1. heavily antimony-doped SiGe (F-43m, 1.5×10²¹ dopant atoms/cm³ on 6.25% of the germanium sites), ordered alloy, periodically repeated neutral dopants, lattice constants fixed at the undoped r2SCAN values, no SOC: LAK on r2SCAN geometries (remark: not checked against measurements) doping-induced valence band edge shift (aligned at the host cores) -0.086 eV, spectral weight retained by the valence band edge 100 %, Sb-projected weight of the valence-band edge 4.8 %, host-core-aligned shift of the conduction band minimum (CBM) with doping -0.108 eV, spectral weight retained by the conduction band edge 97 %, Sb contribution to the conduction band minimum 8.2 %
2. gaseous Sb(CF3), name: (trifluoromethyl)antimony: ωB97M-V//ωB97X-D3(BJ) spin multiplicity of the lowest electronic state 3
3. a single W adatom on W(110) under 1.5% of biaxial compression: PBEsol (remark: the same calculation in r2SCAN+rVV10 missed its lab check on metal adatoms) adsorption energy relative to the free atom (negative = bound) -7.597 eV
4. amorphous In-Zn-O with In:Zn = 2:1, O atom (bonded to 3 In and 1 Zn at 2.08 to 2.25 Å), melt-quench model no. 2, without defects: r2SCAN with semicore states (remark: such values missed their lab check; a learned potential made the glass) C_Q(¹⁷O) -2.16 MHz
5. isolated neutral F–Fe diatomic system, lowest electronic state found, relative to the separated-atom limit: scalar-relativistic MP2 (remark: not checked against measurements) interaction energy ΔE_int at 0.125 Å 11315.3 eV, interaction energy ΔE_int at 0.15 Å 8185.2 eV, interaction energy ΔE_int at 0.2 Å 4645.5 eV, interaction energy ΔE_int at 0.25 Å 2881.3 eV, interaction energy ΔE_int at 0.3 Å 1922.2 eV, interaction energy ΔE_int at 0.35 Å 1345.6 eV
6. polar orthorhombic (Pca21) HfO2 with La on 12.5% of the cation sites, Ti on 6.25% of the cation sites and compensating vacancies on 3.12% of the O sites, stress-free, one quasi-random Hf26La4Ti2O62 cell, single domain, axis 1 the long one and 3 along the polarization as counted from fluorite: r2SCAN (remark: not checked against measurements; the polar phase is strongly distorted; functionals disagree widely) clamped-film piezoelectric coefficient d33,f along c -3.17 pm/V
7. the gas-phase reaction BCl2(NHiPr) → BHCl2 + HN=CMe2: ωB97M-V//PBE0-D3(BJ) (remark: not checked against measurements) ΔrH(298 K) 213.9 kJ/mol, ΔGr at 298 K and 1 bar 161 kJ/mol, ΔGr at 500 K and 1 bar 124 kJ/mol, ΔGr at 700 K and 1 bar 88 kJ/mol
8. β-MoNi4, r2SCAN-optimized geometry: LAK a-axis ρ₀λ figure of merit in the constant-mean-free-path approximation 12.4 ×10⁻¹⁶ Ω m², product of bulk resistivity and electron mean free path for current along c, with constant mean free path 8.94 ×10⁻¹⁶ Ω m², resistivity scaling figure of merit ρλ (constant-λ approximation, from orientation-averaged σ) 11.0 ×10⁻¹⁶ Ω m²
9. CH3F(ads) → CH3(ads) + F(ads) on hexagonal MoSi2(10-11) (Si termination): r2SCAN+rVV10//rev-vdW-DF2 (remark: the same calculation in rev-vdW-DF2 missed its lab check) activation energy from the adsorbed reactant 0.71 eV, transition-state level on the energy profile, with the gas-phase reactant as zero 0.45 eV
10. rocksalt SnP [#225], (110) surface orientation, [1-10] transport direction, no grain boundaries, purely diffuse surface scattering: r2SCAN + a Boltzmann size-effect model (remark: not checked against measurements; its bulk resistivity comes from a calculation that missed its lab check) resistivity at 295 K for a film thickness of 5 nm 23.9 μΩ cm, resistivity at 295 K for a film thickness of 10 nm 16.3 μΩ cm, resistivity at 295 K for a film thickness of 20 nm 12.4 μΩ cm
11. adsorbate-free Mo(110), surface Mo atom (bonded to 10 Mo, and to 3 C of the adsorbate; 0.1 Å above the adsorbate-free surface's top heavy atom) beside reacted hexafluorobutadiene (split into C4F4 (on Mo) and 2 × F (on Mo)), areal coverage of 0.89 per square nanometer: r2SCAN+rVV10 (remark: other products may be lower) smallest bond length d(Mo–Mo) 2.68 angstrom, longest Mo–Mo bond length 3.15 angstrom, shortest surface–adsorbate Mo–C distance 2.30 angstrom, longest surface–adsorbate Mo–C bond 2.36 angstrom
12. charge-compensated La/Ce co-doped polar orthorhombic ZrO2 (Pca2_1) with La on 12.5% and Ce on 6.25% of cation sites and vacancies on 3.12% of O sites, zero stress, single Zr26La4Ce2O62 SQS, single domain, axis 1 ∥ long axis, axis 3 ∥ P (fluorite reference): r2SCAN (remark: not checked against measurements; the polar phase is strongly distorted) elastic stiffness C11 302 GPa, elastic stiffness C22 357 GPa, elastic stiffness C33 356 GPa, elastic stiffness C23 131 GPa, elastic stiffness C13 105 GPa, elastic stiffness C12 117 GPa